| compound | space group | functional | result |
|---|---|---|---|
| MnFe2Sn3 | Cmmm | DFT-r2SCAN | Sn 5p orbital occupancy per atom 2.9; band center ε_5p − EF of occupied Sn states -3.49 eV |
| Hg2BrF2 | P-1 | r²SCAN+rVV10 | NN Hg–F separation 2.21 Å; NN Hg–Br separation 2.54 Å |